Computed values

TiN(111), with a full layer of O in the places of the next N, and H on one O in three, N atom (in C8H27MoN4; bonded to H, 2 C and Mo; donating 2 H bonds to O; one of 3 alike) of reacted Mo(NMe2)4 (turned into C8H27MoN4 (with H3 from the slab, on O)), coverage 1.08 per nm² | r2SCAN ΔSCF on r2SCAN+rVV10 geometries (remark: its lab check passed, but had no case like this; an idealized termination; other products may be lower) | initial-state component of the N 1s binding energy shift with respect to the substrate line 1.27 eV